Calculated properties

| Compound | System | Theory | Remark | Moment on the Co solute atom [Bohr magnetons] |
|---|---|---|---|---|
| Co impurity at the hcp Ru (101̄2)[12̄10] symmetric tilt GB | substituting for Ru, 1.46 solute atoms per nm² | r2SCAN | the functionals differ on the solute's moment | 1.55 |